Computed values

Calculations on the reaction Ge-Se + H2O → Ge-OH + H-Se of one molecule with one Ge-Se bond in glassy GeSe (one bond selected for low ETS, r = 2.52 Å, CN(attacked Ge) = 3 Se, CN(leaving Se) = 2 Ge, θ(Ge–Se–Ge) = 89°) with transition-state theory on r²SCAN+rVV10 (remark: not checked against measurements; a learned potential made the glass; the attacked bond doesn't fully break; a higher saddle may lie on the way; no tunnelling or back reaction) yield a pre-exponential factor including the ZPE term at 900 °C (log10 of the value in s⁻¹) of 12.6.